Simulation summary

At the rev-vdW-DF2 level, the band of the bend of NH bonded to two Si (mixed with the antisymmetric Si-N stretch of NH bonded to two Si; the 2nd highest in wavenumber of 3 such; one mode per cell) at the reacting site after the step N-HfCl3* + NH3 → N-HfCl2(NH2)* + HCl (earlier: HfCl4 binds at N-H and loses Cl as HCl) on (0001)-oriented β-Si3N4 with 6.0 NH2 and 6.0 NH surface species per nm² (1.5 nm² per periodic cell) (remark: not checked against measurements; the product may have lower forms) shows an infrared intensity (per cell, field normal to the surface) of 2.8 km/mol.
At the r2SCAN ΔSCF on r2SCAN+rVV10 geometries level, a C atom (in C2H3O2; bonded to 2 O and C) of reacted acetic acid (split into C2H3O2 (on Sn) and H (on O)) on clean rutile SnO2(110) (at a coverage of 0.78/nm²) (remark: not checked against measurements; other products may be lower) shows an initial-state part of the C 1s shift (relative to C bonded to 2 O and C in gaseous AcOH) of 1.99 eV.
At the LAK on r2SCAN geometries level, an O atom (bonded to 4 In; 2.80 Å from the defect) at an O vacancy holding two H (charge 0; as two H on metals; the missing O was bonded to 2 In and 1 Ga; nearest metals In at 1.8 Å, In at 2.1 Å, Ga at 2.9 Å, In at 3.2 Å and In at 3.5 Å) in amorphous In-Ga-Zn oxide (In:Ga:Zn = 10:1:1) (remark: such values missed their lab check; a learned potential made the glass) shows a quadrupole coupling C_Q of ¹⁷O of 3.12 MHz.
According to GGA-PBEsol, the band of the Si-F stretch of F bonded to Si (the higher in wavenumber of 2 such; one mode per cell) at the reacting site before the step F* + SiF3* → SiF4 (earlier: SiF4 dissociates at its bond to F) on bare (0001)-oriented Ru (1.0 nm² per periodic cell) (remark: such values missed their lab check in r2SCAN+rVV10) has a harmonic wavenumber of 886 cm-1.
According to r2SCAN+rVV10, a shorted capacitor of wurtzite Al0.75Y0.25N (0001) between N-ended HfN(111) electrodes (8 cation planes thick, ordered alloy with zigzag chains of the rarer cation, rock-salt HfN strained to fit the film, abrupt single-domain model, planes counted from the interface that the polarization points away from) (remark: not checked against measurements; an electrode reconstructed) has a density of states at the Fermi level in cation plane 7 of 0.00041 per eV per cation and a density of states at the Fermi level in cation plane 8 of 0.0045 per eV per cation.
At the HSE level, Ca on Ga's site in alpha-Ga2O3 (space group R-3c) (remark: the carriers may be the host's own; a charge may not be stable; the host's gap may be too narrow; not checked against measurements) shows a transition level above valence band (+2/+1) of 0.38 eV and a transition level below conduction band (+2/+1) of 4.26 eV.
According to harmonic transition-state theory on RPBE//rev-vdW-DF2, the reaction Co(CH2CHCH2)(CO)3* → Co(CH2CHCH)(CO)3* + H* on Co/Si-terminated CoSi(100) precovered with 2.6 CH2CHCH2 per nm² (1.56 nm² cell) (remark: may be too fast, as any rise to the separated fragments isn't counted; the reactant is unbound in this method, so this means little) has a log10 of the forward rate constant in s⁻¹ (200 °C) of 12.5, a log10 of the forward rate constant in s⁻¹ (300 °C) of 12.9 and a log10 of the forward rate constant in s⁻¹ (400 °C) of 13.1.
At the r²SCAN level, an O atom (bonded to 3 Ga; 2.90 Å from the defect) at interstitial H (charge +1; as a hydroxyl; nearest metals Ga at 2.4 Å, Ga at 2.5 Å, Zn at 2.6 Å, Zn at 2.7 Å and Ga at 2.9 Å) in amorphous mixed oxide of indium, gallium and zinc in the atomic proportions 1:3:6 (remark: not checked against measurements; a learned potential made the glass; without the cell's charged background, about 0.2 eV higher per unit of positive charge; with the core hole its sign may differ) shows an initial-state O 1s binding-energy shift (relative to its element's mean in the defect-free film) of 0.70 eV and an initial-state O 1s binding-energy shift (relative to the same atom without the defect) of 0.47 eV.